{"compound": "*IrF6 → *IrF5 + *F on Ir(211) predosed with oxygen to 7.3 atoms nm⁻²", "system": "1.09 nm² cell", "method": "harmonic transition-state theory on rev-vdW-DF2", "remark": "this method missed its lab check on clean surfaces' barriers; the layer rearranges into a higher form than its reference, and a lower one may exist; any barrier to entering the layer is left out; may be too fast, as any rise to the separated fragments isn't counted", "log10 of the reactive sticking coefficient at 300 °C, neglecting site blocking by the layer": 0.0}
{"compound": "CH3OH* → CH2OH* + H* on Ru(0001) already carrying 2.0 × 10¹⁴ CH2CHCHCH2/cm²", "system": "1.02 nm² cell", "method": "RPBE//rev-vdW-DF2", "remark": "not checked against measurements", "reaction energy with each species adsorbed separately [eV]": 0.06}
{"compound": "H-decorated V_Ga near the Al2SiO5/GaN(0001) interface", "system": "3.5 Å into the GaN from interface 1, the Ga face, (0001), of GaN against Al2SiO5", "method": "HSE06 hybrid DFT", "remark": "one site in one model; the defect moves or rebonds away from this site; this method missed its lab check", "a_iso (14N, atom with the most spin, q = +3) [MHz]": 39.2}
{"compound": "amorphous gallium-zinc oxide (5:1 Ga:Zn)", "system": "O atom (bonded to 3 Ga; 3.59 Å from the defect) at an O vacancy holding two H (charge 0; as two H on metals; the missing O was bonded to 3 Ga; nearest metals Ga at 1.7 Å, Ga at 1.9 Å, Ga at 2.0 Å, Ga at 3.2 Å and Zn at 3.2 Å)", "method": "LAK on r2SCAN geometries", "remark": "such values missed their lab check; a learned potential made the glass; includes a lasting rearrangement of the glass", "nuclear quadrupole coupling constant C_Q of ¹⁷O [MHz]": 5.20}
{"compound": "SrTiO3 in the amorphous state", "system": "reaction Sr-O + NH3 → Sr-NH2 + H-O of one molecule with one Sr-O bond, at one 2.79 Å bond picked as typical, with the attacked Sr bonded to 8 O, and the leaving O to 3 Ti and 2 Sr at angles of 75°, 83°, 88° and 161° to the bond", "method": "r2SCAN on r2SCAN+rVV10 geometries", "remark": "barely checked against measurements; a learned potential made the glass; other bonds change too; probably about 0.2 eV too low, to judge by coupled cluster on molecules; the search is unsure in glasses with a metal; the attacked bond doesn't fully break", "ΔE‡ (relative to the separated gas molecule and glass) [eV]": 1.96, "barrier to reaction from the molecule's energetically most favourable state beside the bond [eV]": 0.57}
{"compound": "monoclinic ZrO2", "system": "As at the Zr position, net spin 1 μB at charge 0 and 0 μB at charge -1", "method": "HSE06 hybrid DFT", "remark": "one charge is never the lowest (negative U); such values missed their lab check", "Franck–Condon energy E_FC in final charge state 0, from the ground-state geometry of initial charge state -1 [eV]": 0.98, "Huang–Rhys factor on the q = 0 potential energy surface, starting from the q = -1 structure": 23, "accepting-mode phonon energy ħΩ for charge state 0, along the 0/-1 configuration coordinate [meV]": 36, "Franck–Condon energy E_FC in final charge state -1, from the ground-state geometry of initial charge state 0 [eV]": 1.31, "Huang–Rhys factor on the q = -1 potential energy surface, starting from the q = 0 structure": 32, "accepting-mode phonon energy ħΩ for charge state -1, along the 0/-1 configuration coordinate [meV]": 37}
{"compound": "orthorhombic Hf0.5Zr0.5O2 sandwiched between W(001) electrodes with 6.0 additional O atoms/nm²", "system": "added Si atom (bonded to 4 O at 1.60 to 1.70 Å; 3.5 Å into the orthorhombic Hf0.5Zr0.5O2 from the electrode's outer plane that the polarization points towards) at Si on Zr's site (3.5 Å into the orthorhombic Hf0.5Zr0.5O2 from the electrode's outer plane that the polarization points towards) in a stack", "method": "PBEsol ΔSCF on r2SCAN geometries", "remark": "atoms' shifts narrowly missed their lab check; one small model of the interface; the stack has a lower, rebuilt form; atoms move off their sites; the oxide's binding energies are probably too high", "Si 2p XPS peak position in binding energy (E_F = 0, calibrated to one measured peak) [eV]": 103.07}
{"compound": "TaN", "space_group": "P-62m", "system": "W migration by the vacancy mechanism, on Ta's site, paired with a vacancy of Ta", "method": "PBEsol on r2SCAN geometries", "remark": "not checked against measurements; may not be converged with the cell's size", "solute–vacancy binding energy (positive = attractive) [eV]": 0.42}
{"compound": "monoclinic Ga2O3", "system": "Hg at the Ga position, charge 0, spin 1/2, on the Ga site with 6 O at a mean 2.00 Å, about C1 symmetry", "method": "r2SCAN on HSE06 geometries", "total spin population on the Ga atoms [electrons]": 0.00, "total spin population on the Hg atoms [electrons]": 0.25, "total spin population on the O atoms [electrons]": 0.75}
{"compound": "thermal ALD of NiSi on Ni/Si-terminated NiSi(010) (axes b < a < c) from Ni(iPr-amd)2, then SiH2Cl2", "system": "doses: 10 Pa for 2 s then 100 Pa for 10 s, with 5 s purges, iPr-amd: N,N'-diisopropylacetamidinate", "method": "a mean-field microkinetic model on RPBE//rev-vdW-DF2 (worse than guessing on published processes)", "remark": "this model missed its lab check; may include a sideways shift of the top layer, which this method favours; growth from the precursor alone may be false; the precursor already loosens a ligand as it lands; the model has no sink for the precursor's carbon, so any that stays limits growth; some by-products' volatility is assumed; saturation is unsure, as dense layers rebuild the surface; no growth of NiSi; that may be false, as this functional puts deposition too far uphill", "net growth per cycle of nickel at a deposition temperature of 100 °C [atoms/nm²]": 0.00, "net growth per cycle of silicon at a deposition temperature of 100 °C [atoms/nm²]": 0.00, "net growth per cycle of nickel at a deposition temperature of 200 °C [atoms/nm²]": 0.00, "net growth per cycle of silicon at a deposition temperature of 200 °C [atoms/nm²]": 0.00, "net growth per cycle of nickel at a deposition temperature of 400 °C [atoms/nm²]": 0.00, "net growth per cycle of silicon at a deposition temperature of 400 °C [atoms/nm²]": 0.00}
{"compound": "molybdenite (MoS2)", "space_group": "P6_3/mmc", "system": "pair made of Se at the S position and interstitial H, 2H polytype, at the measured lattice, charge 0, C1 symmetry, local vibrational mode: the highest of 3, mainly a stretch of S-H", "method": "GGA-PBEsol", "wave number within the harmonic approximation [cm-1]": 1756}
{"compound": "bare Ag(111) substrate", "system": "ordered monolayer of the thiol C11H24OS (R-SH → RS* + ½ H2, R = 11-hydroxyundecyl), 3.97 molecules per nm², 2 per cell", "method": "rev-vdW-DF2", "remark": "this kind of calculation missed its lab check; without the metal adatoms that real thiolates bind", "coating thickness t (highest atom of the surface before coating to highest atom of the monolayer, H ignored) [angstrom]": 12.0}
{"compound": "H2* + F* → HF* + H* on Al/Rh-terminated RhAl(110) with a F precoverage of 9.9 per nm²", "system": "1.01 nm² cell", "method": "rev-vdW-DF2", "remark": "this method missed its lab check on clean surfaces' barriers; the surface itself rearranges; the layer rearranges into a lower form than its reference; the layer has a lower arrangement that the search missed; the barrier may be too high, as the path starts above the reactants' lowest state; the search may have missed a lower arrangement of the layer; may include a further rebuilding of the surface; only an estimate, as no saddle converged", "reverse activation energy relative to the separately adsorbed products [eV]": 0.85}
{"compound": "Zn on Hf's site near the interface of amorphous HfO2 on amorphous InGa3Zn2O8", "system": "5.6 Å into the amorphous HfO2 from interface 2, at a site bonded to 7 O, Fermi level at the VBM of amorphous InGa3Zn2O8, against hcp Zn and hcp Hf", "method": "r2SCAN meta-GGA", "remark": "one site in one model; includes a wider rearrangement of the stack; not converged with the cell's size; not checked against measurements", "formation energy (q = 0) [eV]": 9.20, "formation energy (q = -1) [eV]": 9.63}
{"compound": "hexagonal La2O3", "space_group": "P-3m1", "system": "O self-interstitial, net spin 1 μB at charge -1 and 0 μB at charge -2", "method": "DD-r2SCAN", "remark": "one charge is never the lowest (negative U); such values missed their lab check", "vertical emission energy for radiative electron capture at charge state -1 [eV]": 2.47, "E_abs for electron photoemission to the conduction band from q = -2 (vertical) [eV]": 5.13}
{"compound": "wurtzite GaN", "space_group": "P6_3mc", "system": "pair made of Be at the Ga position and Ca at the Ga position, in its lowest form at each charge", "method": "HSE06 hybrid DFT", "remark": "not checked against measurements", "defect relaxation volume for q = 0 [Å3]": 4.2, "formation energy sensitivity to equibiaxial tensile strain in the (001) plane for the defect with charge 0, ∂E_form/∂ε [meV/%]": -82, "strain derivative of the defect formation energy for uniaxial stress along [100] (tensile strain positive), charge state 0, minimum over defect orientations [meV/%]": -68, "maximum ∂E_form/∂ε over orientations, uniaxial tension along [100] with lateral relaxation, charge state 0 [meV/%]": 46}
{"compound": "the reaction Al(CH3)2Cl* → Al(CH3)2* + Cl* on Al/Co-terminated CoAl(110) precovered with 3.3 PF3 per nm²", "system": "0.91 nm² cell", "method": "rev-vdW-DF2", "remark": "the saddle is mainly another motion than the bond's breaking", "length of the breaking Al-Cl bond in the transition state [angstrom]": 2.69, "imaginary frequency of the transition state (magnitude, rigid slab) [cm-1]": 27, "Q_ads^TS (Bader, net) [e]": -0.04, "ZPE difference between transition state and initial state [eV]": 0.03}
{"compound": "B1 MgO", "system": "pair made of F at the O position and N at the O position, charge +1, spin 1/2, about C2 symmetry, nucleus: Mg with 5 O at 2.05 to 2.11 Å and 1 N at 2.17 Å, 2.17 Å from the atom with the most spin, mean of 2 alike", "method": "r2SCAN on HSE06 geometries", "²⁵Mg nuclear quadrupole coupling constant [MHz]": 1.67, "local spin population from Voronoi analysis [electrons]": 0.032}
{"compound": "HF2⁻-mediated Sn–O bond cleavage in the Sn(OH)3-OSi(OH)3 cluster model of tin silicate in aqueous solution", "system": "3 further explicit waters, etchant at 1 mol/L, an alternative to the lowest path found, a path on which the metal first binds the new group", "method": "r2SCAN-D4/SMD//B3LYP-D4", "remark": "this method missed its lab check; the metal has fewer neighbors than in many solids, so may react far more easily than its film; the metal may hold too few waters; ωB97M-V's barriers on metals are below measured ones; forms with a further bridge, which can be much lower, were left out", "free energy of activation ΔG_act (25 °C, max. rise from reactants or any prior minimum) [kJ/mol]": 50.0}
{"compound": "monoclinic HfO2", "space_group": "P21/c", "system": "Y on Hf's site next to interstitial F, charge -2", "method": "r2SCAN meta-GGA", "remark": "such values missed their lab check", "ΔE_B(O 1s) w.r.t. perfect bulk (initial-state approx., 1 atom, 1.9 Å from defect center) [eV]": -1.09, "ΔE_B(O 1s) w.r.t. perfect bulk (initial-state approx., 1 atom, 2.0 Å from defect center) [eV]": -0.89, "ΔE_B(O 1s) w.r.t. perfect bulk (initial-state approx., 1 atom, 2.5 Å from defect center) [eV]": -0.56, "ΔE_B(O 1s) w.r.t. perfect bulk (initial-state approx., 1 atom, 2.7 Å from defect center) [eV]": -0.64, "O 1s BE(defective) − BE(pristine), initial state only, 2-atom mean for the lower-valued of 2 kinds of site at 3.0 Å from the defect centre [eV]": -0.59, "O 1s BE(defective) − BE(pristine), initial state only, single atom, higher-valued of 2 kinds of site at 3.0 Å from the defect centre [eV]": -0.29}
{"compound": "amorphous In-Ga-Zn oxide (In:Ga:Zn = 1:3:2)", "system": "O atom (bonded to 2 Ga and 2 Zn; 3.00 Å from the defect) at an O vacancy holding one H (charge +1; as H on metal; the missing O was bonded to 2 Ga and 1 Zn; nearest metals Ga at 1.8 Å, Zn at 2.0 Å, Ga at 2.8 Å, Zn at 3.3 Å and Ga at 3.5 Å)", "method": "LAK on r2SCAN geometries", "remark": "such values missed their lab check; a learned potential made the glass; includes a lasting rearrangement of the glass", "nuclear quadrupole coupling constant C_Q of ¹⁷O [MHz]": 2.65}
{"compound": "bare InP(110) surface", "system": "Si atom (in ClH2Si; bonded to 2 H and Cl, and to P of the surface) of reacted SiH2Cl2 (split into ClH2Si (on P) and Cl (on In)), coverage 0.68 per nm²", "method": "r2SCAN ΔSCF on r2SCAN+rVV10 geometries", "remark": "not checked against measurements; other products may be lower", "Si 2p3/2 binding energy minus that of Si coordinated by 2 H and 2 Cl in gas-phase SiH2Cl2 [eV]": -2.32, "initial-state contribution to the Si 2p3/2 core-level shift relative to Si bonded to 2 H and 2 Cl in gas-phase SiH2Cl2 [eV]": -0.06, "Si 2p3/2 final-state shift with respect to Si bonded to 2 H and 2 Cl in the free SiH2Cl2 molecule [eV]": -2.26}
{"compound": "an O vacancy holding two H in amorphous In-Ga oxide (In:Ga = 1:2)", "system": "mean over sites", "method": "HISS", "remark": "a learned potential made the glass; not checked against measurements", "H incorporation energy per atom in the vacancy, referenced to H2 gas, charge +2 when empty and 0 when filled, Fermi level at the CBM (negative is favorable) [eV]": -0.35}
{"compound": "PtCoO2", "space_group": "R-3m", "system": "delafossite structure, in shear on (0001) along [0-110], other stresses relaxed", "method": "r2SCAN meta-GGA", "remark": "run without spin, though a magnetic state lies lower at the highest stress", "relative change in shear-plane spacing at 21% shear strain [%]": -1.1, "relative change in shear-plane spacing at 24.5% shear strain [%]": -1.3, "relative change in shear-plane spacing at 28% shear strain [%]": -1.4, "relative change in shear-plane spacing at 31.5% shear strain [%]": -1.2, "relative change in shear-plane spacing at 35% shear strain [%]": -0.5, "relative change in shear-plane spacing at 38.5% shear strain [%]": 1.3}
{"compound": "amorphous CaMgSi2O6", "system": "one He atom, at one cell's bottleneck, in a ring of 2 Ca, 1 Mg, 1 Si and 4 O atoms, centred 1.98 Å from the nearest atom of the undisturbed glass, closest contact He to Ca 2.15 Å, at the transition state", "method": "r2SCAN+rVV10", "remark": "a learned potential made the glass", "highest harmonic frequency from the guest-only partial Hessian [cm-1]": 610, "2nd highest harmonic normal-mode frequency of the gas species with the glass network fixed [cm-1]": 460}
{"compound": "clean monoclinic WO3(001) surface", "system": "etch step Cl2(g) → Cl (on 1 O) + Cl (on 1 W) (Cl2 breaking its Cl-Cl bond), 1.08 nm² cell", "method": "r2SCAN+rVV10", "Bader charge of the reacting W atom at the transition state [e]": 3.13, "Bader charge of the reacting O atom at the transition state [e]": -0.78}
{"compound": "AlOF (amorphous)", "system": "ligand transfer F* + HBr → Br* + HF, which hands Br to a top Al atom (originally bonded to 4 F and 2 O), 1.39 nm² cell", "method": "r2SCAN+rVV10", "remark": "not checked against measurements; one site of one small amorphous model; the starting site has a lower form", "adsorption energy of the unreacted molecule (negative = exothermic) [eV]": -0.64, "ΔE_rxn (separated reactants → separated products) [eV]": 0.36, "ΔE_rxn (separated reactants → adsorbed products, before desorption) [eV]": 0.15, "desorption energy of the volatile product [eV]": 0.21}
{"compound": "polar orthorhombic (Pca21) Hf0.5Zr0.5O2", "system": "clamped to the polar phase's (101) plane at -2% biaxial strain, in its own lowest orientation, one quasi-random Hf16Zr16O64 cell", "method": "GGA-PBEsol", "remark": "not checked against measurements", "smallest pseudocubic lattice constant [angstrom]": 4.934, "median of the three pseudocubic lattice parameters [angstrom]": 5.049, "length of the longest pseudocubic cell edge [angstrom]": 5.242}
{"compound": "Ta2N", "space_group": "P-3m1", "system": "randomly placed Cu atoms on Ta sites, 12.1 per 100 lattice sites, or 18% of the Ta sites", "method": "r2SCAN on PBEsol geometries", "N(E_F) [states/(eV atom)]": 0.35}
{"compound": "amorphous InGaZnO4 with 6.9 OH per nm²", "system": "surface Ga atom (bonded to 4 O, and to O of the adsorbate; 1.0 Å below the adsorbate-free surface's top heavy atom) beside the adsorbed product of the step O-Ti(OiPr)3* + H2O → O-Ti(OH)(OiPr)2* + iPrOH (earlier: Ti(OiPr)4 binds at O-H and loses OiPr as iPrOH), coverage 0.86 per nm²", "method": "r2SCAN+rVV10", "remark": "one small patch, and a learned potential made the glass; the surface is metastable, as it has a lower form; the product may have lower forms", "shortest Ga–O bond [angstrom]": 1.86, "distance from Ga to its farthest bonded O neighbor [angstrom]": 1.98, "Ga(surface)-O(adsorbate) bond distance [angstrom]": 1.93}
{"compound": "Zn and Ti co-doped wurtzite AlN (8.33% and 8.33% of cation sites, respectively)", "system": "(0001) film at +3% biaxial strain, one quasi-random Al40Zn4Ti4N48 cell, lowest unconstrained path found for polarization reversal in 48 formula units", "method": "DFT-LDA", "remark": "not checked against measurements", "ΔE_sw (switching barrier) [meV per formula unit]": 67.3}
{"compound": "initially bare amorphous Al2O3, after replacing 9.9 O per nm² by S", "system": "reaction O(surface) + H2S(g) → S(surface) + H2O(g), 1.11 nm² cell", "method": "rev-vdW-DF2//r2SCAN+rVV10", "remark": "not checked against measurements; a rebuilt layer, which a real surface needn't reach; one patch of a glass that a learned potential made; the slab may be too thin", "mean ΔE_rxn from zero up to this coverage [eV]": 0.65, "mean ΔE_rxn from 7.2 nm⁻² up to this coverage [eV]": 0.75}